PBEsol run on tetragonal hafnium zirconium niobium nitride HfZr2NbN4 (space group P4/mmm, #123), point defect Ti_Zr, site fraction 1/8 finished: near-Fermi-level density of states (DOS, window half-width ≈ 0.4 eV) = 0.336 states/eV per atom
GW (G₀W₀@r2SCAN) run on Rb2KInF6 (space group I4/m), Pb substituting for In, 1 in 4 finished: computed energy separation between the highest filled and lowest empty states = 3.559 eV
SCAN+rVV10 run on rhombohedral yttrium boride YB (space group R-3m, #166), point defect Ga_B, site fraction 1/14 (remark: doubtful: it includes the strain energy of another functional's geometry) finished: substitutional energy = 0.58 eV
optB88-vdW run on tetragonal intermetallic Ba2Ag4InSn3 (space group P-4m2, #115), point defect V_Sn (q = 0) (5-fold site), 30-atom supercell finished: near-Fermi-level density of states (DOS, window half-width ≈ 0.4 eV) = 0.522 states/eV per atom
PBEsol run on tetragonal InTe (space group I4/mcm, #140), point defect P_Te, site fraction 1/16 (remark: doubtful) finished: total spin moment per cell = 0.176 Bohr magnetons, max. atomic spin moment ms = 0.032 Bohr magnetons
PBEsol run on cubic strontium copper oxide SrCu7O12 (space group Im-3, #204), point defect V_O (q = 0), 40-atom supercell finished: near-Fermi-level density of states (DOS, window half-width ≈ 0.4 eV) = 0.561 states/eV per atom
GAM run on Zr2NiS4 (space group Cm), neutral Zr vacancy (7-fold site), 35-atom cell finished: computed width of the largest electronic gap close to EF = 0.297 eV, computed energy separation between the highest filled and lowest empty states = 0.000 eV
PET-OMat-S (machine-learned potential) run on hexagonal zirconium iridium antimonide Zr6IrSb2 (space group P-62m, #189) finished: bulk elastic modulus = 111 GPa